First-principles data

Compound & Space group & System & Method & V/N [A^3/atom] \\
\hline
WMoN & I41md & +2% uniaxial strain along [110] & PET-MAD-S 1.6 (machine-learned potential) & 12 \\
Ru4Ir3 & P3m1 & +0.75% uniaxial strain along [11-20] & DFT (PBEsol) & 14 \\